HSE06 run on HfTi4N4 [No. 87], neutral Ti self-interstitial (Ti_i), 36-atom cell finished: DOS within ~0.4 eV of EF = 0.367 states/eV per atom
r2SCAN run on MnCo3B2 [No. 42], (110) slab, 3.6 Å film finished: WF = 4.1 eV
SG4 run on WIrNi4 [No. 216] finished: DOS within ~0.4 eV of EF = 1.056 states/eV per atom
WC run on CaBi, thin (10-10)-oriented layer, about 13 Å thick, with Ba for the outermost Ca finished: calculated VBM–CBM gap = 0.0 eV
LDA run on Zr2Si [I4/mcm] finished: DOS within ~0.4 eV of EF = 0.613 states/eV per atom
r2SCAN run on Co4Ni, thin (110)-oriented layer, about 8 Å thick ({210} on the underlying cubic axes), with Ru for the outermost Co finished: DOS within ~0.2 eV of EF = 0.825 states/eV per atom, spin polarization around the Fermi energy = -56.56 %, highest spin magnetic moment among all atomic sites = 1.966 μB
PBEsol run on W5Ir4Ni [No. 123], (110) slab, 3.9 Å film finished: specific surface energy = 3.5 J/m²
EAM (force field) run on MoNi8 [No. 139] (remark: without LO-TO splitting) finished: maximum zone-center phonon frequency (no LO-TO splitting) = 281 1/cm
rev-vdW-DF2 run on InAl4GaSe5S [No. 8] finished: hole effective mass (harmonic mean over directions) = 0.356 m_0, mixing enthalpy with respect to Cm InGa5Se5S and Cm InAl5Se5S = -9.646 meV per atom
r2SCAN run on L12 Ni3Ge [Pm-3m], Ga substituting for Ge, 1 in 8 finished: DOS within ~0.4 eV of EF = 0.705 states/eV per atom
MACE-MPA-0 (machine-learned potential) run on Ti2WCo3Ge3 [No. 38], (010) slab, 20.9 Å film finished: specific surface energy = 2.3 J/m²
rev-vdW-DF2 run on W3S2 [No. 139] finished: DOS within ~0.4 eV of EF = 0.738 states/eV per atom
PET-OMAD-S (machine-learned potential) run on V2W2BC3 [No. 8] finished: elastic Debye temperature θD = 524.8 K
HSE06 run on HgZn2S3 [No. 160], (11-20) slab, 3.9 Å film finished: valence band maximum below the vacuum level = 6.6 eV
PBEsol run on L12 Pt3Ag [Pm-3m], V substituting for Ag, 1 in 8 finished: DOS within ~0.4 eV of EF = 0.905 states/eV per atom
PBEsol+DMFT run on inverse Heusler Mn2CoSb, neutral Mn-on-Co antisite defect (Mn_Co), 32-atom cell finished: largest local d moment surviving at long times in the paramagnet = 3.308 μB, max. instantaneous d moment = 3.497 μB
LDA run on Zn3Al2Se6 [No. 146], Bi substitutional on Se (Bi_Se) (site 1 of 4), 1 in 24 (remark: doubtful) finished: M_tot per cell = 0.237 μB, highest spin magnetic moment among all atomic sites = 0.091 μB
r2SCAN run on WRu3Si2 [P4/mmm], (101) surface, 11.0 Å film finished: mean NN distance = 2.466 Å, slab thickness between the outermost nuclei = 9.898 Å, shortest interatomic distance d_min = 2.386 Å
r2SCAN run on Ni3Si4 [No. 12] finished: a-axis lattice constant = 10.78 Å, lattice parameter b = 3.612 Å, lattice parameter c = 4.638 Å, mass density = 5.477 g/cc, mean NN distance = 2.305 Å, lattice parameter β (conventional cell) = 104.3 °
r2SCAN run on SrCu2Se2 [P-3m1], (11-20) surface, 10.3 Å film finished: valence band maximum below the vacuum level = 3.7 eV
LDA run on Fe2CoNi [R3m], (11-20) surface, 7.4 Å film (remark: doubtful: the cells may differ in a second way, such as a distortion that only some of them made, so their differences needn't come from the stated change) finished: WF = 4.0 eV
LDA run on Ta3Al2C [No. 213], (001) slab, 8.8 Å film finished: WF = 4.0 eV
HISS run on CoNi2Al2 [I4/mmm], (001) surface, 14.4 Å film finished: calculated VBM–CBM gap = 0.0 eV
r2SCAN run on Sn3O4 [Pbam] finished: E_onset (α = 10 μm⁻¹) = 2.617 eV, power reflection coefficient at 589 nm = 20.31 %, RI at 589 nm = 2.640, k (589 nm) = 0.038, RI at 193 nm = 1.855, k (193 nm) = 1.160
r²SCAN+rVV10 run on monoclinic zirconium molybdate [No. 15], vanadium substitutional on Mo, 1 in 8 (remark: doubtful: the cell isn't fully relaxed) finished: M_tot per cell = 1 μB, highest spin magnetic moment among all atomic sites = 0.695 μB
SG4 run on Na3GaH6 [No. 225] finished: conduction-band effective mass = 0.33 m_0
r²SCAN+SOC run on IrRh2Al3 [No. 123], (101) slab, 11.3 Å film finished: WF = 3.9 eV
PBEsol run on Ta2WMn, (100) film, about 9 Å thick ({110} on the underlying cubic axes) finished: DOS within ~0.2 eV of EF = 0.852 states/eV per atom
HSE06 run on zircon gadolinium vanadate, Y substitutional on Gd (Y_Gd), 1 in 6 finished: calculated largest spacing between adjacent energy levels near the Fermi level = 4.556 eV, calculated energy of the lowest unoccupied state relative to the highest occupied state = 4.556 eV, M_tot per cell = 35 μB, highest spin magnetic moment among all atomic sites = 6.948 μB
PET-OMat-S (machine-learned potential) run on Pd4GeSe8 [No. 166], neutral Pd monovacancy (V_Pd) (site 2 of 2), 26-atom cell, from the pure elements finished: E_form = 2.5 eV
HSE06 run on Cs4Rb2SbBi [No. 187] finished: calculated largest spacing between adjacent energy levels near the Fermi level = 0.461 eV, calculated energy of the lowest unoccupied state relative to the highest occupied state = 0.461 eV
r2SCAN run on HfPd14Ag [No. 123], neutral Pd monovacancy (V_Pd) (site 1 of 5), 32-atom cell finished: mean radial shift ⟨Δr⟩ of the defect's first neighbours (negative if inward) = -0.039 Å, max. displacement of host atoms = 0.045 Å